Computed values

[r2SCAN+rVV10 with HSE06 band edges] film of Ag(111) on LaAlO3(11−20): n-type barrier height = 1.59 eV
[r2SCAN+rVV10] MoSeTe/Mo0.5W0.5Se2 heterobilayer: interlayer binding energy = 17.5 meV Å⁻², interlayer distance d = 3.74 angstrom, interface dipole Δ = -0.0828 eV
[r2SCAN+rVV10 with HSE06 band edges] Ag(111)/Al2Ge2O7(11-1) Schottky contact (remark: this method failed a lab check: a barrier's change between two metals on one substrate): n-type barrier height = 1.48 eV, p-type barrier height = 4.18 eV
[r2SCAN+rVV10 with HSE06 band edges] Ti5Te4(110)/CaZn2As2(0001) Schottky contact (remark: this method failed a lab check: a barrier's change between two metals on one substrate): n-type barrier height = 0.874 eV, p-type barrier height = 0.340 eV
[r2SCAN+rVV10] film of NiAl(110) on NaCl(001) (remark: this method failed a lab check: a work of adhesion's change between two substrates): W_sep = 0.270 J m-2, work of adhesion Wad (at most 2γ_metal) = 0.272 J m-2, wetting angle θ = 150 degrees
[r2SCAN+rVV10] two-layer La2GeI2 slab: work of separation W_sep = 0.197 J m-2, in-plane interlayer spring constant per unit area (k∥) = 7.41 GPa/nm, interlayer gap measured between outermost atom centers = 3.41 angstrom
[r2SCAN+rVV10 with HSE06 band edges] GaGeTe(0001)/Cs2Se3(110) interface: VBO (GaGeTe relative to Cs2Se3) = 0.0290 eV, CBO (GaGeTe relative to Cs2Se3) = -0.805 eV
[r²SCAN] delta-tungsten mononitride: E_form = -0.15 eV atom⁻¹ [measured: formation enthalpy -24.5 kJ/mol (δ, WC-type, 298 K)]